First-principles data

We ran r2SCAN on Y3Pt5 (Cmcm) and found that its reflectivity at 450 nm is 51 %, its reflectivity at 550 nm is 56 %, its reflectivity at 633 nm is 57 % and its reflectivity at 650 nm is 57 %.

We ran r2SCAN on LaAuZnGa2 (I-4m2) and found that its reflectivity at 450 nm is 52 %, its reflectivity at 550 nm is 53 %, its reflectivity at 633 nm is 50 % and its reflectivity at 650 nm is 49 %.

We ran r2SCAN on La2CoAu (Amm2) and found that its reflectivity at 450 nm is 52 %, its reflectivity at 550 nm is 55 %, its reflectivity at 633 nm is 61 % and its reflectivity at 650 nm is 61 %.

When SrCaPd2 (P4/mmm) is calculated with r2SCAN, the reflectivity at 450 nm is 48 %, the reflectivity at 550 nm is 61 %, the reflectivity at 633 nm is 68 % and the reflectivity at 650 nm is 69 %.

When Cu2Au5Zn (I4/mmm) is calculated with r2SCAN, the reflectivity at 450 nm is 47 %, the reflectivity at 550 nm is 62 %, the reflectivity at 633 nm is 78 % and the reflectivity at 650 nm is 82 %.

When Ba2SnGe2 (Cmmm) is calculated with r2SCAN, the reflectivity at 450 nm is 40 %, the reflectivity at 550 nm is 41 %, the reflectivity at 633 nm is 39 % and the reflectivity at 650 nm is 39 %.

We ran r2SCAN on La5Ni2As (I4/mcm) and found that its reflectivity at 450 nm is 49 %, its reflectivity at 550 nm is 53 %, its reflectivity at 633 nm is 55 % and its reflectivity at 650 nm is 55 %.

When Ce2Ir3Be (R-3m) is calculated with r2SCAN, the reflectivity at 450 nm is 56 %, the reflectivity at 550 nm is 58 %, the reflectivity at 633 nm is 59 % and the reflectivity at 650 nm is 60 %.

When ScPd6Au2 (P42/mnm) is calculated with r2SCAN, the reflectivity at 450 nm is 51 %, the reflectivity at 550 nm is 53 %, the reflectivity at 633 nm is 56 % and the reflectivity at 650 nm is 56 %.

When Ta4V2Si5 (Ibam) is calculated with r2SCAN, the reflectivity at 450 nm is 49 %, the reflectivity at 550 nm is 48 %, the reflectivity at 633 nm is 51 % and the reflectivity at 650 nm is 52 %.

We ran r2SCAN on NbIrIn (P-62m) and found that its reflectivity at 450 nm is 54 %, its reflectivity at 550 nm is 58 %, its reflectivity at 633 nm is 57 % and its reflectivity at 650 nm is 56 %.

When VWMo2 (Fm-3m) is calculated with r2SCAN, the reflectivity at 450 nm is 55 %, the reflectivity at 550 nm is 57 %, the reflectivity at 633 nm is 59 % and the reflectivity at 650 nm is 59 %.

We ran r2SCAN on YNbSi (I4/mmm) and found that its reflectivity at 450 nm is 49 %, its reflectivity at 550 nm is 50 %, its reflectivity at 633 nm is 48 % and its reflectivity at 650 nm is 48 %.

We ran r2SCAN on Sc2Cu2Ga3 (Cmcm) and found that its reflectivity at 450 nm is 43 %, its reflectivity at 550 nm is 56 %, its reflectivity at 633 nm is 55 % and its reflectivity at 650 nm is 54 %.

We ran r2SCAN on Mg7Zn2Ga2 (C2/m) and found that its reflectivity at 450 nm is 83 %, its reflectivity at 550 nm is 83 %, its reflectivity at 633 nm is 83 % and its reflectivity at 650 nm is 83 %.

When YCuZnIn (F-43m) is calculated with r2SCAN, the reflectivity at 450 nm is 57 %, the reflectivity at 550 nm is 62 %, the reflectivity at 633 nm is 61 % and the reflectivity at 650 nm is 61 %.

We ran r2SCAN on CaGa4 (C2/m) and found that its reflectivity at 450 nm is 64 %, its reflectivity at 550 nm is 60 %, its reflectivity at 633 nm is 57 % and its reflectivity at 650 nm is 58 %.

When Pa2Ru6P (Fm-3m) is calculated with r2SCAN, the reflectivity at 450 nm is 53 %, the reflectivity at 550 nm is 49 %, the reflectivity at 633 nm is 52 % and the reflectivity at 650 nm is 53 %.

When La2YRhAl3Si2 (Amm2) is calculated with r2SCAN, the reflectivity at 450 nm is 49 %, the reflectivity at 550 nm is 53 %, the reflectivity at 633 nm is 54 % and the reflectivity at 650 nm is 55 %.

When Mg4NiAg2 (R-3m) is calculated with r2SCAN, the reflectivity at 450 nm is 66 %, the reflectivity at 550 nm is 64 %, the reflectivity at 633 nm is 69 % and the reflectivity at 650 nm is 70 %.

When Sc3AuN (Imma) is calculated with r2SCAN, the reflectivity at 450 nm is 37 %, the reflectivity at 550 nm is 40 %, the reflectivity at 633 nm is 38 % and the reflectivity at 650 nm is 38 %.

We ran r2SCAN on Ba2Sr3In5Sn (P-6m2) and found that its reflectivity at 450 nm is 49 %, its reflectivity at 550 nm is 57 %, its reflectivity at 633 nm is 55 % and its reflectivity at 650 nm is 54 %.

We ran r2SCAN on YCo2B2 (I4/mmm) and found that its reflectivity at 450 nm is 39 %, its reflectivity at 550 nm is 46 %, its reflectivity at 633 nm is 51 % and its reflectivity at 650 nm is 51 %.

We ran r2SCAN on La2Mg3Cu2 (C2/m) and found that its reflectivity at 450 nm is 60 %, its reflectivity at 550 nm is 65 %, its reflectivity at 633 nm is 64 % and its reflectivity at 650 nm is 63 %.